Computed values

At the harmonic transition-state theory on r2SCAN+rVV10//rev-vdW-DF2 level, the reaction Mo(C2H5)F* → MoF* + C2H5* on Mo(110) (remark: the same calculation in rev-vdW-DF2 missed its lab check on barriers) shows a 200 °C forward rate constant, log10(k/s⁻¹) of 6.4, a 300 °C forward rate constant, log10(k/s⁻¹) of 7.6, a 400 °C forward rate constant, log10(k/s⁻¹) of 8.4 and a common logarithm of the rate constant of the back reaction in s⁻¹ per site, at 300 °C and unit coverages of 7.1.

According to harmonic transition-state theory on r2SCAN+rVV10//rev-vdW-DF2, the reaction H2* → 2 H* on Ru(0001) precovered with 11.8 O per nm² (1.02 nm² cell) (remark: the same calculation in rev-vdW-DF2 missed its lab check on clean surfaces' barriers; a stray imaginary mode, so a lower structure may lie near) has a 200 °C forward rate constant, log10(k/s⁻¹) of 9.3, a 300 °C forward rate constant, log10(k/s⁻¹) of 9.4 and a 400 °C forward rate constant, log10(k/s⁻¹) of 9.4.